Calculations on tetragonal FeW (P4/nmm, no. 129) (2/2 superlattice) with DFT-PBEsol (remark: not the ground state) yield a magnetic moment per atom of 0.80 μ_B/atom. Calculations on a 2D sheet of CrSe2 (2L, θ = 0°, Se aligned over a deeper Se atom) with DFT (LDA) yield a magnetic moment per atom of 0.71 μ_B/atom. With DFT-PBEsol, we obtain for orthorhombic MnCoPt2Pd2Ni2 (Pmmm, no. 47) (2/2 superlattice) a magnetic moment per atom of 1.01 μ_B/atom. With DFT (LDA), we obtain for tetragonal Ba2TiRuO6 (P4/mmm, no. 123) a magnetic moment per atom of 0.01 μ_B/atom. With DFT (LDA), we obtain for monoclinic MnCoAs4 (P2/m, no. 10) a magnetic moment per atom of 0.11 μ_B/atom. With DFT (LDA), we obtain for tetragonal CrS2 (I-42d, no. 122) a magnetic moment per atom of 0.66 μ_B/atom. Calculations on Fe2NiB3 (Cmcm) with DFT-PBE yield a magnetic moment per atom of 0.23 μ_B/atom. Calculations on MnSTe (P2/m) with rev-vdW-DF2 yield a magnetic moment per atom of 0.89 μ_B/atom.